EuMgAsF (space group No. 129) was studied in r²SCAN, where its calculated bandgap energy equals 0.00 eV.
Li$_{2}$InO$_{2}$F (space group No. 59) was studied in r²SCAN, where its net spin moment equals 0.00 Bohr magnetons per atom.
RbNaCu$_{6}$S$_{4}$ (space group No. 63) was studied in DD-r²SCANH with spin-orbit coupling, where its offset of the lowest direct gap above the band gap computed with DD-r²SCANH equals 0.09 eV.
Sr$_{2}$PtGe (space group No. 63) was studied in GGA-PBE, where its V/N equals 25.9 A^3/atom.
thallium hexafluoroaluminate (space group No. 225) was studied in HSE06, where its calculated smallest direct gap equals 4.65 eV.
Within r²SCAN, MoGeSb (space group No. 59) is found to have a bulk modulus of 137 GPa.
RbTlSe$_{2}$ (space group No. 119) was studied in HSE06, where its calculated bandgap energy equals 1.10 eV.
PdTlPb$_{2}$ (space group No. 64) was studied in r²SCAN, where its formation energy per atom equals -0.15 eV/atom.